DFT results

With r2SCAN, we obtain for YbPdF4 (I4/mcm) an average Bader volume of Yb of 12.0 Å^3, an average Bader volume of Pd of 19.9 Å^3 and an average Bader volume of F of 12.5 Å^3.

Calculations on YMgPt2Al2 (P-3m1) with r2SCAN yield an average Bader volume of Y of 15.4 Å^3, an average Bader volume of Mg of 5.4 Å^3, an average Bader volume of Pt of 35.4 Å^3 and an average Bader volume of Al of 9.0 Å^3.

With r2SCAN, we obtain for IrIn6Ge2 (P-62m) an average Bader volume of Ir of 23.9 Å^3, an average Bader volume of In of 21.1 Å^3 and an average Bader volume of Ge of 24.3 Å^3.

With r2SCAN, we obtain for Ba2In4GaSn3 (P-4m2) an average Bader volume of Ba of 30.5 Å^3, an average Bader volume of In of 28.7 Å^3, an average Bader volume of Ga of 27.5 Å^3 and an average Bader volume of Sn of 34.1 Å^3.

With r²SCAN+U, we obtain for Rb2NpSi3O9 (P63/m) an average Bader volume of Rb of 27.1 Å^3, an average Bader volume of Np of 16.6 Å^3, an average Bader volume of Si of 2.8 Å^3 and an average Bader volume of O of 17.6 Å^3.

Calculations on Cs3Ce2AcSe6 (C2/m) with r²SCAN+rVV10 yield an average Bader volume of Cs of 39.3 Å^3, an average Bader volume of Ce of 21.9 Å^3, an average Bader volume of Ac of 26.2 Å^3 and an average Bader volume of Se of 40.7 Å^3.

With r2SCAN, we obtain for YZrIr (Pnma) an average Bader volume of Y of 16.3 Å^3, an average Bader volume of Zr of 16.1 Å^3 and an average Bader volume of Ir of 34.7 Å^3.

With r2SCAN, we obtain for LaZnAsO (R-3m) an average Bader volume of La of 20.2 Å^3, an average Bader volume of Zn of 14.7 Å^3, an average Bader volume of As of 27.7 Å^3 and an average Bader volume of O of 15.4 Å^3.

With r2SCAN, we obtain for Sc2Ir5ZnSi2 (P4/mbm) an average Bader volume of Sc of 9.9 Å^3, an average Bader volume of Ir of 20.8 Å^3, an average Bader volume of Zn of 11.2 Å^3 and an average Bader volume of Si of 7.7 Å^3.

Calculations on KZn4As2P (P4/mmm) with r2SCAN yield an average Bader volume of K of 22.4 Å^3, an average Bader volume of Zn of 14.3 Å^3, an average Bader volume of As of 32.8 Å^3 and an average Bader volume of P of 22.9 Å^3.

With r²SCAN+rVV10, we obtain for double perovskite Cs2LiGdCl6 an average Bader volume of Cs of 36.6 Å^3, an average Bader volume of Li of 3.7 Å^3, an average Bader volume of Gd of 15.8 Å^3 and an average Bader volume of Cl of 31.9 Å^3.

With r2SCAN, we obtain for RbMnTc2O8 (P-3) an average Bader volume of Rb of 25.5 Å^3, an average Bader volume of Mn of 8.9 Å^3, an average Bader volume of Tc of 12.1 Å^3 and an average Bader volume of O of 17.7 Å^3.

With r²SCAN+rVV10, we obtain for CsCeSeS (P-6m2) an average Bader volume of Cs of 37.9 Å^3, an average Bader volume of Ce of 21.3 Å^3, an average Bader volume of Se of 38.4 Å^3 and an average Bader volume of S of 34.6 Å^3.

Calculations on Sr2Rh12Ge7 (P-6) with r2SCAN yield an average Bader volume of Sr of 16.4 Å^3, an average Bader volume of Rh of 17.2 Å^3 and an average Bader volume of Ge of 13.8 Å^3.

With r2SCAN, we obtain for PtCuAu (Cmcm) an average Bader volume of Pt of 16.6 Å^3, an average Bader volume of Cu of 10.8 Å^3 and an average Bader volume of Au of 17.3 Å^3.

With r2SCAN, we obtain for Y6Ag5In (Cmmm) an average Bader volume of Y of 17.4 Å^3, an average Bader volume of Ag of 30.8 Å^3 and an average Bader volume of In of 34.1 Å^3.

With r2SCAN, we obtain for Mg2IrZn (Pmmn) an average Bader volume of Mg of 5.6 Å^3, an average Bader volume of Ir of 33.8 Å^3 and an average Bader volume of Zn of 17.5 Å^3.

With r2SCAN, we obtain for Mn2P3 (C2/m) an average Bader volume of Mn of 9.6 Å^3 and an average Bader volume of P of 16.2 Å^3.

Calculations on Ti3RhZn2 (P4mm) with r2SCAN yield an average Bader volume of Ti of 12.5 Å^3, an average Bader volume of Rh of 19.2 Å^3 and an average Bader volume of Zn of 16.9 Å^3.

With r2SCAN, we obtain for ZnGa2Al9 (P4/mmm) an average Bader volume of Zn of 17.3 Å^3, an average Bader volume of Ga of 20.0 Å^3 and an average Bader volume of Al of 14.9 Å^3.

Calculations on Ti5V8 (R-3m) with r2SCAN yield an average Bader volume of Ti of 13.1 Å^3 and an average Bader volume of V of 16.4 Å^3.

With r²SCAN+U, we obtain for BaCu2Ge3O9·H2O (Cmcm) an average Bader volume of Ba of 24.7 Å^3, an average Bader volume of Cu of 9.6 Å^3, an average Bader volume of Ge of 7.2 Å^3, an average Bader volume of O of 14.0 Å^3 and an average Bader volume of H of 2.0 Å^3.

Calculations on Rb2PbMgCl6 (Fm-3m) with r²SCAN+rVV10 yield an average Bader volume of Rb of 31.2 Å^3, an average Bader volume of Pb of 22.3 Å^3, an average Bader volume of Mg of 5.4 Å^3 and an average Bader volume of Cl of 34.1 Å^3.

Calculations on cubic Laves phase YbFe2 (Fd-3m) with r2SCAN yield an average Bader volume of Yb of 15.7 Å^3 and an average Bader volume of Fe of 17.1 Å^3.